DFT results

MACE-MPA-0 (machine-learned potential) predicts that SnVO4 (I41md, tetragonal) has a Debye temperature from elastic constants of 582.2 K.
PBEsol predicts that BaPdBi2 (Cmcm) has a Debye temperature from elastic constants of 159.8 K.
PET-MAD-S 1.6 (machine-learned potential) predicts that KRbAgRhF6 (F-43m) has a Debye temperature from elastic constants of 217.3 K.
PBEsol gives YSc2AlN4 (Pmmm) a Debye temperature from elastic constants of 789.2 K.